* CH2CNH adsorbed on the NiSi (010) facet terminated by nickel and silicon (b axis shortest, c axis longest): RPBE//rev-vdW-DF2 (remark: the same calculation in rev-vdW-DF2 missed its lab check on binding energies) Gibbs adsorption energy within the harmonic approximation at 200 °C and 10 Pa -0.48 eV, Gibbs adsorption energy within the harmonic approximation at 300 °C and 10 Pa -0.19 eV, Gibbs adsorption energy within the harmonic approximation at 400 °C and 10 Pa 0.09 eV
* CH3N(CH3)CH2C(CH3)O on the (001) face of Al/Cu-terminated η2-CuAl in the b < c < a setting: r²SCAN+rVV10//rev-vdW-DF2 (remark: the same calculation in rev-vdW-DF2 missed its lab check on binding energies) Gibbs adsorption energy within the harmonic approximation at 200 °C and 10 Pa -1.31 eV, Gibbs adsorption energy within the harmonic approximation at 300 °C and 10 Pa -0.98 eV, Gibbs adsorption energy within the harmonic approximation at 400 °C and 10 Pa -0.66 eV
* N2 adsorbed on Al-terminated D023-ZrAl3(110): rev-vdW-DF2 (remark: this method missed its lab check on binding energies) Gibbs adsorption energy within the harmonic approximation at 200 °C and 10 Pa 0.45 eV, Gibbs adsorption energy within the harmonic approximation at 300 °C and 10 Pa 0.70 eV, Gibbs adsorption energy within the harmonic approximation at 400 °C and 10 Pa 0.95 eV
* AlH2(EtCp) adsorbed on Al/Ru-terminated RuAl(110): RPBE//rev-vdW-DF2 (remark: the same calculation in rev-vdW-DF2 missed its lab check on binding energies; an adsorbate's ring lies on the surface, and has nearly left its metal) Gibbs adsorption energy within the harmonic approximation at 200 °C and 10 Pa -0.99 eV, Gibbs adsorption energy within the harmonic approximation at 300 °C and 10 Pa -0.67 eV, Gibbs adsorption energy within the harmonic approximation at 400 °C and 10 Pa -0.36 eV
* CH3I adsorbed on Al/Cu-terminated θ-CuAl2(101): rev-vdW-DF2 (remark: this method missed its lab check on binding energies) Gibbs adsorption energy within the harmonic approximation at 200 °C and 10 Pa 0.64 eV, Gibbs adsorption energy within the harmonic approximation at 300 °C and 10 Pa 0.85 eV, Gibbs adsorption energy within the harmonic approximation at 400 °C and 10 Pa 1.05 eV
* Ni(CH2CHCH2)Cp adsorbed on Al-terminated Ni2Al3(10-11): rev-vdW-DF2 (remark: this method missed its lab check on binding energies) Gibbs adsorption energy within the harmonic approximation at 200 °C and 10 Pa 0.14 eV, Gibbs adsorption energy within the harmonic approximation at 300 °C and 10 Pa 0.41 eV, Gibbs adsorption energy within the harmonic approximation at 400 °C and 10 Pa 0.68 eV
* Al(Me-amd)I2 adsorbed on Al-terminated NiAl(100), Me-amd: N,N'-dimethylacetamidinate: optB88-vdW//rev-vdW-DF2 (remark: the same calculation in rev-vdW-DF2 missed its lab check on binding energies; a bond is so stretched that an adsorbate may be little more than its pieces) Gibbs adsorption energy within the harmonic approximation at 200 °C and 10 Pa -2.13 eV, Gibbs adsorption energy within the harmonic approximation at 300 °C and 10 Pa -1.78 eV, Gibbs adsorption energy within the harmonic approximation at 400 °C and 10 Pa -1.43 eV
* SiH3OCH3 on Si-terminated ZrSi2(021) (cell axes c < a < b): optB88-vdW//rev-vdW-DF2 (remark: the same calculation in rev-vdW-DF2 missed its lab check on binding energies) Gibbs adsorption energy within the harmonic approximation at 200 °C and 10 Pa 0.60 eV, Gibbs adsorption energy within the harmonic approximation at 300 °C and 10 Pa 0.89 eV, Gibbs adsorption energy within the harmonic approximation at 400 °C and 10 Pa 1.18 eV